DFT results

crystal & case & functional & remark & IR intensity per cell from the dynamic dipole normal to the surface [km/mol] \\
\hline
SiO$_{2}$(101) (α-cristobalite, 4.9 single silanols/nm²) & band of the bend of OH bonded to Hf and Si (one mode per cell) at the reacting site before the step O-HfCl3* + H2Se → O-HfCl2(SeH)* + HCl (earlier: HfCl4 binds at O-H and loses Cl as HCl), cell covering 1.6 square nanometres & HSE06-D3(BJ) & not checked against measurements & 120 \\